| crystal | system | functional | remark | segregation energy from a substitutional site in bulk Mo (negative if bound) (most stable site) [eV] |
|---|---|---|---|---|
| In-doped Σ5 (210)[001] symmetric tilt grain boundary of bcc Mo | one segregated atom for every 0.89 nm² of boundary | RPBE | the same calculation in r2SCAN missed its lab check | -1.07 |